Calculated properties

1. NaVF6 (C2/m): r²SCAN crystal density 2.51 g cm⁻³, cohesive energy 4.41 eV per atom
2. Hf6CoBi2 (P-62m): r²SCAN mean atomic volume 21 Å3/atom